DFT results

Cd3HgSeS3 [Ima2, #46] / Stillinger-Weber (force field) / mean atomic volume 25.6 Å³/atom
Mg8SeTe7 [Pmm2, #25] / PET-OMat-S+D3(BJ) (machine-learned potential) / formation energy per atom -0.85 eV atom⁻¹
CaCu4SbAs [Cmmm, #65], P = 6 GPa / PBEsol+SOC / DOS within ~0.4 eV of E_F 0.243 states/eV per atom
NbMoCo6 [P4/mmm, #123] / OFR2 / DOS within ~0.2 eV of E_F 0.963 states/eV per atom / spin polarisation of the electronic states near the Fermi level -26.94 % / largest on-site spin moment 1.243 μ_B
C8H16N2O8S2 [P-1], at 2 GPa / DD-RSH-CAM / calculated band gap 6.66 eV
TaNbWMo [F-43m, #216], ε_[001] = +1.5%, uniaxial / HISS / calculated band gap 0.00 eV
Ba8Sn3GeP8 [P1, #1] / AM05 / calculated band gap 0.52 eV
Gd8Hf2CuSb5 [I422, #97] / PBE+U / formation energy per atom -0.70 eV atom⁻¹